DFT results

* L12 Ni3Al, nickel-site lead, 8.33% Pb: r2SCAN (remark: doubtful: the average over energy may be far from the value at the Fermi level itself, and can even change the other way) density of states within about 0.4 eV of the Fermi energy 0.626 states/eV per atom
* triclinic Cu3AgCd2Ge2S2Te6 (P1): HSE06 D_calc 5.710 g/cc, mean nearest-neighbour (NN) spacing 2.466 Å, lattice parameter a 7.290 Å, unit cell dimension b 7.326 Å, lattice constant c 8.555 Å, average distance d_avg from Cu to the 4 nearest atoms 2.542 Å
* orthorhombic Sr-Zn compound Sr5Zn6 (Cmmm), neutral vacancy on the zinc sublattice (site 3 of 3), 33-atom cell: MS1 density of states within about 0.4 eV of the Fermi energy 0.823 states/eV per atom
* rhombohedral aluminum chloride (AlCl3) (R-3), sheet, 2 layers: r2SCAN+D3(BJ) electron affinity χ 2.06 eV
* Ti9In3O2 (P-3m1), Nb substituting for Ti (13-fold site), 1 in 18: vdW-DF-C09 (remark: doubtful: it includes the strain energy of another functional's geometry) substitution energy 0.28 eV
* monoclinic As4O2Se3S (Cm): r2SCAN+D3(BJ) computed band-gap energy 1.09 eV
* rhombohedral HgZn3S3Se (R3m), (11-20) slab, 3.9 Å film: PBEsol ionization potential 5.89 eV
* lanthanum iron silicide (LaFe2Si), (11-20) film, about 8 Å thick (on the ordered crystal's own axes), with Mn for the outermost Fe: r2SCAN density of states within about 0.2 eV of the Fermi energy 0.720 states/eV per atom, spin polarization around the Fermi energy -18.51 %, maximum spin magnetic moment on a single atom 3.880 μ_B